{"compound": "the gas-phase dissociative ionization e⁻ + Cr(C2H4)(CO)5 → Cr(C2H4)(CO)4⁺ + CO + 2 e⁻", "method": "ωB97M-V//ωB97X-D3(BJ)", "remark": "not checked against measurements; far from the other functionals; the double hybrid and the other functionals disagree; a ground state's spin is unsure", "thermodynamic energy threshold E_thr at 0 K [eV]": 8.28}
{"compound": "gas-phase dissociative ionization e⁻ + Sc(vinyl)3 → Sc(vinyl)2 + C2H3⁺ + 2 e⁻", "method": "ωB97M-V//ωB97X-D3(BJ)", "remark": "not checked against measurements; unsure, as CCSD(T) disagrees", "thermodynamic energy threshold E_thr at 0 K [eV]": 12.05}
{"compound": "gas-phase dissociative electron attachment e⁻ + WOF4(NHMe2) → WF4(NHMe2)⁻ (as loosely held pieces) + O", "method": "PBE0-D3(BJ)//ωB97X-D3(BJ)", "remark": "not checked against measurements", "thermodynamic energy threshold E_thr at 0 K [eV]": 5.97}
{"compound": "gas-phase dissociative ionization e⁻ + TaCl3(OiPr)2 → TaCl3(OiPr) + OiPr⁺ (rearranged) + 2 e⁻", "method": "r2SCAN-D4//ωB97X-D3(BJ)", "remark": "not checked against measurements", "thermodynamic energy threshold E_thr at 0 K [eV]": 9.95}
{"compound": "gas-phase dissociative ionization e⁻ + Hf(iPr)(NMe2)3 → Hf(NMe2)3⁺ + iPr + 2 e⁻", "method": "ωB97M-V//ωB97X-D3(BJ)", "remark": "not checked against measurements", "thermodynamic energy threshold E_thr at 0 K [eV]": 8.35}
{"compound": "gas-phase dissociative ionization e⁻ + MnCp(CO)(N2) → Mn(CO)(N2) + Cp⁺ + 2 e⁻", "method": "ωB97M-V//ωB97X-D3(BJ)", "remark": "not checked against measurements; far from the other functionals; a ground state's spin is unsure", "thermodynamic energy threshold E_thr at 0 K [eV]": 11.97}
{"compound": "gas-phase ion-pair formation e⁻ + HfI(NMe2)2 → HfI(NMe2)⁻ + NMe2⁺ (rearranged) + e⁻", "method": "r2SCAN-D4//ωB97X-D3(BJ)", "remark": "not checked against measurements", "thermodynamic energy threshold E_thr at 0 K [eV]": 9.25}
{"compound": "gas-phase dissociative ionization e⁻ + Ti(NHMe)(NMe2)3 → Ti(NMe2)3 + NHMe⁺ (rearranged) + 2 e⁻", "method": "PBE0-D3(BJ)//ωB97X-D3(BJ)", "remark": "not checked against measurements", "thermodynamic energy threshold E_thr at 0 K [eV]": 9.55}
{"compound": "gas-phase dissociative electron attachment e⁻ + LaH(OEt)2 → LaH(OEt) + OEt⁻", "method": "B2GP-PLYP-D3(BJ)//ωB97X-D3(BJ)", "remark": "not checked against measurements", "thermodynamic energy threshold E_thr at 0 K [eV]": 3.18}
{"compound": "gas-phase dissociative ionization e⁻ + Ti(OtBu)4 → Ti(OtBu)3⁺ + OtBu + 2 e⁻", "method": "B2GP-PLYP-D3(BJ)//ωB97X-D3(BJ)", "remark": "not checked against measurements", "thermodynamic energy threshold E_thr at 0 K [eV]": 10.42}
{"compound": "gas-phase ion-pair formation e⁻ + PhNMe2 → C7H8N⁺ (SMILES C[N]c1ccccc1) + CH3⁻ + e⁻", "system": "parent molecule: N,N-dimethylaniline", "method": "CCSD(T)//ωB97X-D3(BJ)", "remark": "not checked against measurements", "thermodynamic energy threshold E_thr at 0 K [eV]": 10.55}
{"compound": "gas-phase dissociative electron attachment e⁻ + GeCl3(hfac) → GeCl3 + hfac⁻", "system": "hfac: hexafluoroacetylacetonato", "method": "B2GP-PLYP-D3(BJ)//ωB97X-D3(BJ)", "remark": "not checked against measurements", "thermodynamic energy threshold E_thr at 0 K [eV]": -0.99}